Computed values

When SrCa3Mg4Si8O24 (P2) is calculated with r²SCAN, the energy above hull is 2 meV/atom, the cohesive energy is 6.20 eV/atom and the density is 3.41 g/cm³.